Calculated properties

With DFT-PBEsol, we obtain for Pb4MoWO10 in Cm (remark: doubtful: it includes the strain energy of another functional's geometry) a mixing energy relative to Pb2MoO5 and Pb2WO5 in the C2/m structure of 0.083 meV/atom.